Calculated properties

When the (1 0 0) tetragonal SrHN surface (space group I4mm) (9.4-Å-thick slab) is calculated with HSE12, the computed direct band gap is 1.400 eV.
We ran DFT (PBEsol) on the (0 0 1) orthorhombic dihafnium nitride surface (space group Pnnm) (9.6-Å-thick slab) and found that its DOS near E$_F$ (about ±0.2 eV) is 0.617 states/eV per atom.
We ran r2SCAN+SOC on rhombohedral RhPt$_2$Sn$_4$ (space group R$\bar{3}$m) (remark: doubtful: it includes the strain energy of another functional's geometry) and found that its ΔH$_f$ is -0.5 eV per atom.
When monoclinic PdNi$_5$Te$_3$Se$_5$ (space group Cm) is calculated with DFT (r2SCAN), the DOS near E$_F$ (about ±0.4 eV) is 0.581 states/eV per atom and the energy relative to the composition-weighted average of PdNi$_5$Se$_8$ and PdNi$_5$Te$_8$ in their F$\bar{4}$3m forms is 13.22 meV per atom.
When a neutral Li vacancy in LiYW2O8 (space group P2/c) (48-atom cell) is calculated with PBE0, the computed widest gap in the density of states around E$_F$ is 4.149 eV, the net magnetic moment of the simulation cell (spin only) is 1 μB and the largest local spin magnetic moment μ$_{spin}$ is 0.264 μB.
We ran rev-vdW-DF2 on a Hf-on-Bi substitution (HfBi) in rhombohedral GeBi$_2$Te$_4$ (space group R$\bar{3}$m) (substitution level 1/8) (remark: doubtful: it includes the strain energy of another functional's geometry) and found that its ΔE$_{sub}$ is -0.8 eV.
When a neutral Al-on-Rh antisite (AlRh) in monoclinic Hf$_3$Rh$_2$NiInAl$_2$ (space group Cm) (27 atoms per supercell) is calculated with DFT (r2SCAN), the average outward breathing displacement of the defect's nearest neighbours is 0.068 Å and the displacement d$_{max}$ of the most displaced host atom is 0.155 Å.
We ran DFT (r2SCAN) on monoclinic Cs$_2$ZnPo$_2$ (space group C2/c) and found that its length of lattice vector a is 10.91 Å, its b is 15.64 Å and its c-axis lattice parameter is 7.393 Å.